Computed values

[OFR2] Ba4GeP (P4/mmm), +1.8% shear deformation between [110] and [001]: electronic DOS in a window of about ±0.2 eV centered on the Fermi energy = 0.671 states/eV per atom, E_strained − E_unstrained = -0.281 meV per atom, shear stress component = 0.118 GPa